DFT results

zinc-blende GaAs (space group F-43m), S migration by the vacancy mechanism, path: the lowest for long-range travel, on As's site, paired with a vacancy of As, charge -2 / HSE06 (remark: a rival form or path lies close; the same calculation in r2SCAN missed its lab check) / activation volume for migration (positive when the barrier increases with pressure): -11.4 Å^3 / lowest slope of migration energy vs. tensile biaxial strain in the (001) plane among hop orientations: -28 meV/% / dE_m/dε for in-plane biaxial strain, (001) plane (ε > 0 in tension, max. over orientations): 131 meV/% / smallest signed change in migration barrier per unit tensile strain over all orientations, uniaxial stress along [110]: -97 meV/% / (∂E_m/∂ε)_max over orientations, uniaxial stress along [110], tension positive: 162 meV/%